Simulation summary

Calculations on V2IrC in #194 with mTASK yield an electronic density of states near the Fermi level (within about 0.4 eV) of 0.522 states/eV per atom.
Calculations on Ni incorporated on the Pt sublattice (next to 4 Mo and 8 Pt) in MoPt3 in #47 (Ni doping level: 4.17%) with HSE03 (remark: doubtful: the cells may differ in a second way, such as a distortion that only some of them made, so their differences needn't come from the stated change) yield an electronic density of states near the Fermi level (within about 0.4 eV) of 0.607 states/eV per atom.
With GGA-PBEsol, we obtain for Mg2Cu3Zn in #194 an electronic density of states near the Fermi level (within about 0.4 eV) of 0.344 states/eV per atom.
Calculations on HfTa3C4 in #65 with LAK yield an electronic density of states near the Fermi level (within about 0.4 eV) of 0.266 states/eV per atom.
Calculations on a neutral Mo-on-Ta antisite in Ta2MoRh9 in #123 (48-atom supercell) with HSE yield an electronic density of states near the Fermi level (within about 0.4 eV) of 0.456 states/eV per atom.
With mBEEF, we obtain for LaSc2O4 in #141 an electronic density of states near the Fermi level (within about 0.4 eV) of 0.434 states/eV per atom.
With HSE, we obtain for OsRu2Pd4 in #12 an electronic density of states near the Fermi level (within about 0.4 eV) of 0.804 states/eV per atom and a ΔE_mix vs. C2/m Os3Pd4 and C2/m Ru3Pd4 of -8.969 meV per atom.
With GGA-PBEsol, we obtain for the neutral La vacancy (next to 1 As, 2 Ge and 3 Te) in La6Ge2AsTe3 in #2 (36-atom supercell) an electronic density of states near the Fermi level (within about 0.4 eV) of 0.392 states/eV per atom.
Calculations on the neutral Zn vacancy in Pd3CuZn in #63 (30-atom supercell) with r²SCAN yield an electronic density of states near the Fermi level (within about 0.4 eV) of 0.631 states/eV per atom.
Calculations on MgRuNiAl in #216 with GGA-PBEsol yield an electronic density of states near the Fermi level (within about 0.4 eV) of 0.457 states/eV per atom.
With r²SCAN+SOC, we obtain for S incorporated on the P sublattice (site 1 of 3) in Ca2Ir3RhP4 in #21 (1 in every 12 substituted) an electronic density of states near the Fermi level (within about 0.4 eV) of 0.402 states/eV per atom.
With HSE, we obtain for Zn incorporated on the Au sublattice (site 3 of 3) in Ba2AgAu4Sb3 in #21 (1 in every 12 substituted) an electronic density of states near the Fermi level (within about 0.4 eV) of 0.245 states/eV per atom.
With WC, we obtain for the neutral Ag vacancy (site 4 of 6) in Ag15In4Sb in #123 (40-atom supercell) an electronic density of states near the Fermi level (within about 0.4 eV) of 0.312 states/eV per atom.
Calculations on MnWN2 in #194 with r²SCAN yield an electronic density of states near the Fermi level (within about 0.4 eV) of 0.419 states/eV per atom, a DOS spin polarization near E_F of -5.72 % and a highest spin moment of any atom of 2.984 μB.
Calculations on a neutral Sb-on-Mn antisite in Mn2Pd5Sb in Pbam (32-atom cell) with GGA-PBEsol yield an electronic density of states near the Fermi level (within about 0.4 eV) of 0.484 states/eV per atom, a DOS spin polarization near E_F of -2.11 %, a total spin moment per cell of 4.709 μB and a highest spin moment of any atom of 4.053 μB.
Calculations on Mg incorporated on the Pd sublattice in CsCl-type PdCu (Mg doping level: 25%) with PBEsol+SOC yield an electronic density of states near the Fermi level (within about 0.4 eV) of 0.335 states/eV per atom.
With r²SCAN, we obtain for VSnGe in #153 an electronic density of states near the Fermi level (within about 0.4 eV) of 0.448 states/eV per atom, a DOS spin polarization near E_F of 2.06 %, a polycrystalline shear modulus in the Voigt-Reuss-Hill approximation of 73.04 GPa, a VRH-averaged elastic modulus E of 179.9 GPa, a highest spin moment of any atom of 1.133 μB and a ΔE_mix vs. P6222 VGe2 and P6222 VSn2 of 53.80 meV per atom.
With r²SCAN, we obtain for Sb substituting for Ni in NiSe in R-3m (1 in 14) an electronic density of states near the Fermi level (within about 0.4 eV) of 0.732 states/eV per atom.
With r²SCAN, we obtain for the neutral Si vacancy (4-fold site) in YAlSi2 in #164 (32-atom supercell) an electronic density of states near the Fermi level (within about 0.4 eV) of 0.302 states/eV per atom.
Calculations on the neutral Zr vacancy (site 1 of 3) in Zr5Ag in #123 (24-atom supercell) with HISS yield an electronic density of states near the Fermi level (within about 0.4 eV) of 0.835 states/eV per atom.
With GGA-PBEsol, we obtain for Zr6RhBi2 in #189 an electronic density of states near the Fermi level (within about 0.4 eV) of 0.845 states/eV per atom.
With GGA-PBEsol, we obtain for La3Y5Bi4As2Te2 in Cm an electronic density of states near the Fermi level (within about 0.4 eV) of 0.342 states/eV per atom and a ΔE_mix vs. P2/m La4Bi2AsTe and P2/m Y4Bi2AsTe of 20.30 meV per atom.
Calculations on the neutral Sc vacancy in LaScPd6 in #123 (32-atom supercell) with GGA-PBEsol yield an electronic density of states near the Fermi level (within about 0.4 eV) of 0.709 states/eV per atom.
Calculations on Zr5Pb3O in #193 with r²SCAN yield an electronic density of states near the Fermi level (within about 0.4 eV) of 0.520 states/eV per atom.